Computed values

r²SCAN+rVV10 gives the band of the bend of OH bonded to Si (mixed with the Si-O stretch of OH bonded to Si; the 2nd highest in wavenumber of 3 such; one mode per cell) at the reacting site before the step O-H* + O-Hf(OH)3* → (O)2Hf(OH)2* + H2O (earlier: HfCl4 binds at O-H and loses Cl as HCl, then H2O replaces the grafted group's Cl with OH, releasing HCl (three times)) on amorphous SiO2 surface with 4.1 OH groups per nm² (1.5 nm² cell) (remark: one small patch, and a learned potential made the glass) a relative contribution of the named vibration to the band of 45 %.